Heusler AlPt2Sc / r2SCAN meta-GGA / bulk modulus 169 GPa
Sr16Ti12O39 [P1] / r²SCAN+U / bulk modulus 148 GPa
Au5Mg4Sc [P4/mmm] / r2SCAN meta-GGA / bulk modulus 94 GPa
LT-H4Mg2Ni / r2SCAN meta-GGA / bulk modulus 58 GPa
ScTiRh6 [P4/mmm] / r2SCAN meta-GGA / bulk modulus 224 GPa
In2La8Sc [Immm] / r2SCAN meta-GGA / bulk modulus 35 GPa
LaNiTeO6 [C2] / r²SCAN+U / bulk modulus 141 GPa
Mo2NiP [C2/m] / r2SCAN meta-GGA / bulk modulus 264 GPa
As2CuO2Y2Zn [P-4m2] / r2SCAN meta-GGA / bulk modulus 86 GPa
ZrV2B2 [I4/mmm] / r2SCAN meta-GGA / bulk modulus 217 GPa
MnRh9V2 [P4/mmm] / r2SCAN meta-GGA / bulk modulus 252 GPa
HfTi4Ru5 [P4/mmm] / r2SCAN meta-GGA / bulk modulus 224 GPa